formula & system & method & remark & result \\
\hline
gaseous MoOCl(NH2) & name: amidochlorooxomolybdenum & ωB97M-V//ωB97X-D3(BJ) & not checked against measurements; a ground state's spin is unsure & vertical ionization energy 8.56 eV; adiabatic ionization potential 8.16 eV; vertical electron affinity 1.33 eV; electron affinity E(optimized neutral) − E(optimized anion) 1.57 eV \\
N₂* on PhEt-covered Ru(0001) (1.3 PhEt nm⁻²) & 1.59 nm² cell, PhEt: ethylbenzene & rev-vdW-DF2 & - & q_Bader(ads) -0.32 e; change in work function due to adsorption 0.10 eV; highest harmonic wavenumber of the adsorbate 2078 cm^-1 \\
O adatom on Mo(110) precovered with 1.8 CH₂CHCH₂ per nm² & 1.12 nm² cell & RPBE//rev-vdW-DF2 & the same calculation in rev-vdW-DF2 missed its lab check on clean surfaces & E_f (vs. H₂O(g), H₂(g)) -1.54 eV; ΔΔE_ads vs. clean surface (positive = weaker binding) -0.13 eV \\
amorphous In-Ga-Zn oxide (In:Ga:Zn = 1:4:1) & Ga atom (bonded to 4 O at 1.81 to 1.89 Å), defect-free, quenched sample 1 & LAK on r2SCAN geometries & such values missed their lab check; a learned potential made the glass; the sign means little, as η is near 1 & ⁷¹Ga NMR quadrupolar coupling parameter C_Q -15.3 MHz \\